Computed values

According to GGA-PBEsol, the (10-10) AuCuSn2 surface [No. 164] (11.0 Å slab) has a work function of 4.40 eV.

According to GGA-PBEsol, the (100) GeSi2 surface [No. 44] (H-passivated thin film, t = 7.8 Å) has an ionization potential of 4.61 eV.

According to GGA-PBE, β-quartz SiO2 has a formation energy of -2.77 eV/atom. Experimentally, SiO2 (low-quartz, P3121) has a formation enthalpy of -910.6 kJ/mol (298 K).

At the LAK level, face-centered cubic Mg shows a density of states within about 0.4 eV of the Fermi level of 0.419 states/eV per atom.

According to GGA-PBEsol, neutral Va_Ge (site 2 of 2) in ordered Ba0.5Sr0.5Rh2Ge2 [No. 12] (30-atom cell, chemical potentials of the pure elements) has a formation energy of 2.89 eV.

At the GGA-PBEsol level, the (100) surface of BaTa2O6 [Pbam] (6.1 Å film) shows a mean distance to the nearest neighbour of 1.988 Å, a distance between the film's outermost nuclei of 5.326 Å and a shortest distance between two atoms of 1.831 Å.

At the RPBE level, Hg_Al (next to 8 Al, 1 Nb and 3 Ta) in ordered Ta0.5Nb0.5Al3 [No. 12] (sublattice concentration 1/18) shows a density of states within about 0.4 eV of the Fermi level of 0.218 states/eV per atom.

According to MACE-MPA-0 (machine-learned potential), KCrAs2S7 [No. 5] has a volume of 26.4 Å³/atom.